Mo2SeTe3 (Pm), sheet, 1 layer; PBE+D3(BJ); density of states within about 0.2 eV of the Fermi level 0.312 states/eV per atom
ReSTe (R3m); DFT (PBEsol); density of states within about 0.2 eV of the Fermi level 0.744 states/eV per atom; mean Fermi velocity 3.241 10⁵ m/s
NbCo3(10-10) (P63/mmc), d_slab = 9.0 Å; DFT (r2SCAN); density of states within about 0.2 eV of the Fermi level 1.307 states/eV per atom
TaGa3, (100) film, about 10 Å thick; optB86b-vdW; density of states within about 0.2 eV of the Fermi level 0.435 states/eV per atom
RhCoAl2(110) (P4/mmm), d_slab = 8.3 Å; DFT (r2SCAN); density of states within about 0.2 eV of the Fermi level 0.329 states/eV per atom; spin polarisation near the Fermi level -22.61 %; largest spin moment on one atom 1.142 μB
SrCuNiAs2(100) (I-4m2), d_slab = 8.3 Å; DFT (PBEsol); density of states within about 0.2 eV of the Fermi level 0.439 states/eV per atom
2H-TaS2 (P63/mmc); r²SCAN+rVV10; density of states within about 0.2 eV of the Fermi level 0.754 states/eV per atom
rocksalt YAs(001), d_slab = 8.7 Å; DFT (r2SCAN) (remark: doubtful); density of states within about 0.2 eV of the Fermi level 0.037 states/eV per atom
L12 PdAu3(111) (Pm-3m), d_slab = 9.3 Å; DFT (PBE) (remark: doubtful); density of states within about 0.2 eV of the Fermi level 0.392 states/eV per atom
Ta2NbRu3(110) (P4/mmm), d_slab = 6.5 Å; DFT (PBE); density of states within about 0.2 eV of the Fermi level 0.768 states/eV per atom
W2MoSi6(001) (C2/m), d_slab = 13.4 Å; DFT (r2SCAN); density of states within about 0.2 eV of the Fermi level 0.345 states/eV per atom
HfPtS2Te2 (Pm), 2D slab, layer count 2; DFT (LDA); density of states within about 0.2 eV of the Fermi level 0.255 states/eV per atom
1T-TiSe2 (P-3m1), sheet, 4 layers; DFT (r2SCAN); density of states within about 0.2 eV of the Fermi level 0.231 states/eV per atom
BaCoNiAs2 (I-4m2); DFT (PBEsol); density of states within about 0.2 eV of the Fermi level 0.946 states/eV per atom; spin polarisation near the Fermi level -16.29 %; largest spin moment on one atom 0.659 μB
4H-Ag (P63/mmc), (0001) surface, 16.3 Å film; SCC-DFTB (tight binding); density of states within about 0.2 eV of the Fermi level 0.339 states/eV per atom
ordered W0.5Mo0.5(100) (Cmmm), d_slab = 6.3 Å; DFT (PBEsol); density of states within about 0.2 eV of the Fermi level 1.248 states/eV per atom
stage-1 LiC6; WC; density of states within about 0.2 eV of the Fermi level 0.158 states/eV per atom
CsCl-type ScRu(110), d_slab = 13.6 Å; DFT (PBEsol); density of states within about 0.2 eV of the Fermi level 0.885 states/eV per atom
Ti, (0001) thin film, slab thickness of about 12 Å; DFT (PBEsol); density of states within about 0.2 eV of the Fermi level 1.437 states/eV per atom
AgIn(100) (C2/m), d_slab = 7.2 Å; optB88-vdW; density of states within about 0.2 eV of the Fermi level 0.357 states/eV per atom
Mo(311) (Im-3m), d_slab = 4.7 Å; DFT (PBEsol); density of states within about 0.2 eV of the Fermi level 1.240 states/eV per atom
TiSi, (100) film, about 10 Å thick, with C for the outermost Si; DFT (PBE); density of states within about 0.2 eV of the Fermi level 0.449 states/eV per atom
Si3CSn2 (Imm2); vdW-DF-cx; density of states within about 0.2 eV of the Fermi level 0.130 states/eV per atom
CoNiGeSi (P21), (001) surface, 4.5 Å film; DFT (PBE); density of states within about 0.2 eV of the Fermi level 0.623 states/eV per atom
NiZnAl4 (I422), (100) surface, 12.1 Å film; DFT (r2SCAN); density of states within about 0.2 eV of the Fermi level 0.410 states/eV per atom
TiO (P-62m), (10-10) surface, 7.1 Å film; PBE+rVV10L+U; density of states within about 0.2 eV of the Fermi level 0.472 states/eV per atom
NiAs-type CrSb(11-20), d_slab = 3.9 Å; DFT (PBEsol); density of states within about 0.2 eV of the Fermi level 0.465 states/eV per atom; spin polarisation near the Fermi level 74.52 %; largest spin moment on one atom 3.133 μB
Ba2N(10-11) (R-3m), d_slab = 10.1 Å; rev-vdW-DF2; density of states within about 0.2 eV of the Fermi level 0.522 states/eV per atom
TiW6 (C2/m), (110) surface, 8.6 Å film; DFT (PBEsol); density of states within about 0.2 eV of the Fermi level 0.798 states/eV per atom
CoNiSi4(001) (C2/m), d_slab = 12.9 Å; DFT (r2SCAN); density of states within about 0.2 eV of the Fermi level 0.343 states/eV per atom
TiNbO4(100) (I-4m2), d_slab = 5.9 Å; DFT (r2SCAN); density of states within about 0.2 eV of the Fermi level 0.192 states/eV per atom; spin polarisation near the Fermi level 17.48 %; largest spin moment on one atom 0.210 μB
rocksalt ZrN(110), d_slab = 9.7 Å; DFT (PBEsol); density of states within about 0.2 eV of the Fermi level 0.348 states/eV per atom